DFT (r2SCAN) run on CoIr4 in I4/m, (1 0 0)-oriented surface, half a layer of Co termination above Ir finished: γ_surf = 3.07 J/m^2
DFT (r2SCAN) run on PtCuSn2 in P-3m1, (10-11) surface, ending in Pt over Sn finished: workfunction = 4.69 eV
r2SCAN+rVV10 with HSE06 band edges run on Sr2GaAlSe5 in Cmc21, Si substituting for Ga (remark: further charges may be stable) finished: charge-state transition level (+/-) referenced to the VBM = 2.16 eV, charge-state transition level (+/-) under the CBM = 0.11 eV
DFT (r2SCAN) run on Sr6Y2Al4O15 in C2, (100) surface, ending in O over SrYO and Al, from the bulk band edges finished: VBM depth below vacuum = 4.73 eV
DFT (r2SCAN) run on BaBi2F8 in C2/m, (0 0 1)-oriented surface, half a layer of BaF2 termination above F, from the bulk band edges finished: electron affinity χ = 1.89 eV
r2SCAN with HSE06 band edges run on lutetium niobate in P2/c, N substituting for O, Wyckoff position 4g (0.26, 0.44, 0.98) (remark: further charges may be stable) finished: zero-phonon line for electron capture in charge state 0 = 3.18 eV, reorganization energy for electron capture by the q = 0 defect = 1.18 eV, mean phonon energy ħω for electron capture at q = 0 = 57 meV, lower bound on the HR factor for electron capture at charge 0 = 20.6, classical electron capture barrier ΔEb (initial charge 0) = 0.85 eV, peak photon energy emitted if electron capture by the 0 charge state is radiative = 2.00 eV
DFT (r2SCAN) run on Mn3Fe3Ga2 in Pmmm, (0 0 1)-oriented surface, MnGa termination above 2 Fe and, on the other side, MnFe termination above MnGa finished: surface energy γ̄ (mean of top and bottom surfaces) = 1.92 J/m^2, average isotropic surface stress (positive = tensile) = 1.1 N/m
hybrid DFT (HSE06) run on M'-gadolinium tantalate, (1 1 -1)-oriented surface, O termination above 2 O, from the bulk band edges finished: VBM depth below vacuum = 8.16 eV
DFT (r2SCAN) run on B-type yttria, (1 0 0)-oriented surface, half a layer of O termination above YO finished: occupied surface-state energy relative to the VBM = 0.39 eV, isotropic surface stress f (tensile positive) = -0.3 N/m
RPA+ on r2SCAN's orbitals run on Al2O3, Mg migration by the interstitial mechanism, corundum, charge +2 (remark: this method missed its lab check) finished: 3D migration barrier = 2.90 eV
DFT (r2SCAN) run on cadmium silicon phosphide chalcopyrite, (0 0 1)-oriented surface, half a layer of P termination above CdSi finished: occupied surface-state energy relative to the VBM = 0.37 eV, unoccupied surface-state position below the conduction band edge = 0.41 eV, isotropic surface stress f (tensile positive) = 1.5 N/m
r2SCAN with HSE06 band edges run on Sr6SnO8 in Fm-3m, O vacancy, site 24e at 0.21 0 0 (remark: further charges may be stable) finished: spectral width of the emission at T = 300 K (h⁺ capture, initial q = +1) = 0.58 eV
r2SCAN+rVV10 with HSE06 band edges run on rock-salt lead(II) sulfide, Pb self-interstitial, under the most favorable growth conditions for the defect (remark: further charges may be stable) finished: E_form (EF at midgap) = 2.20 eV
DFT (r2SCAN) run on W0.5Cr0.5B in I41/amd, random alloy finished: average magnitude of the local Cr spin moment (atomic spheres) = 1.02 μB
DFT (r2SCAN) run on RbBa2(N3)5 in P2/c, (2 1 0)-oriented surface, 3 N termination above 2 N, 3 N and RbBa2N3 finished: occupied surface-state energy relative to the VBM = 0.41 eV, isotropic surface stress f (tensile positive) = 0.2 N/m
PBE0 run on polar orthorhombic hafnia in Pca21, W substituting for Hf (remark: some electrons of W_Hf(-4) may be the host's own) finished: charge-state transition level (3-/4-) referenced to the VBM = 5.84 eV
DFT (r2SCAN) run on Ta4Fe4Si7 in I4/mmm, (1 0 1)-oriented surface, half a layer of Ta2Si2 termination above 2 Fe finished: magnetic moment within the atomic spheres of the uppermost Fe atoms = 2.66 μB
r2SCAN with HSE06 band edges run on columbite-type MgV2O6 in Pbcn, Li on Mg's site finished: unpaired-spin count for q = 0 = 1, unpaired-spin count for q = -1 = 0.00
DFT (r2SCAN) run on Sc2CuAl in P4/mmm, (001) surface, ending in Sc over Al finished: workfunction = 3.47 eV
r2SCAN+U run on V0.25Sn0.75O2 in P42/mnm, random alloy finished: average magnitude of the local V spin moment (atomic spheres) = 0.84 μB
DFT (r2SCAN) run on LaRh2Bi2 in P21/m, (0 0 1)-oriented surface, Rh termination above 2 Bi finished: workfunction = 4.35 eV
r2SCAN with HSE06 band edges run on scheelite lanthanum niobate, Mg substituting for La, under the most favorable growth conditions for the defect finished: E_form (EF at midgap) = 1.32 eV
hybrid DFT (HSE06) run on w-aluminum nitride, B substituting for Al paired with Zr substituting for Al (remark: some electrons of B_Al–Zr_Al(-2) may be the host's own) finished: pair binding energy for B(Al)^0 + Zr(Al)^- + e⁻ → (B(Al)–Zr(Al))^2- (energy cost of separating the pair) = 0.74 eV
DFT (r2SCAN) run on Ca2Pt6B in Fm-3m, (1 1 0)-oriented surface, 2 Pt termination above Ca2Pt2B finished: workfunction = 4.18 eV
hybrid DFT (HSE06) run on zinc-blende aluminum arsenide, diffusion of interstitial H, q = -1 finished: 3D migration barrier = 1.30 eV
DFT (r2SCAN) run on double perovskite NaLa2OsO6, (1 1 -3)-oriented surface, O termination above 2 O finished: occupied surface-state energy relative to the VBM = 0.46 eV, unoccupied surface-state position below the conduction band edge = 0.12 eV, isotropic surface stress f (tensile positive) = 0.3 N/m
hybrid DFT (HSE06) run on B3 beryllium telluride, interstitial Li atom finished: charge-state transition level (+/0) referenced to the VBM = 2.62 eV, charge-state transition level (+/0) under the CBM = 0.08 eV
r2SCAN+rVV10 run on rubidium cadmium bromide in Pnma, (0 0 1)-oriented surface, Br termination above Cd finished: γ_surf = 0.37 J/m^2
r2SCAN with HSE06 band edges run on Sr2TiO(PO4)2 in Cc, Sr self-interstitial, under the most favorable growth conditions for the defect (remark: further charges may be stable) finished: E_form (EF at midgap) = 2.75 eV
r2SCAN with HSE06 band edges run on diamond-cubic Ge in Fd-3m, Cr on Ge's site (remark: further charges may be stable) finished: emission bandwidth at 300 K for electron capture by a center of charge 0 = 0.22 eV
DFT (r2SCAN) run on IGZO in P2/m, Li substituting for Zn paired with an interstitial F atom, alloy in an ordered configuration (remark: Li_Zn–F_i(0) can rearrange into a lower defect; Li_Zn–F_i can rearrange into a lower defect; F_i can rearrange into a lower defect) finished: pair binding energy for Li(Zn)^0 + F(i)^0 → (Li(Zn)–F(i))^0 (energy cost of separating the pair) = 0.34 eV
DFT (r2SCAN) run on L12 ScRh3, (1 0 0)-oriented surface, ScRh termination above 2 Rh finished: workfunction = 4.34 eV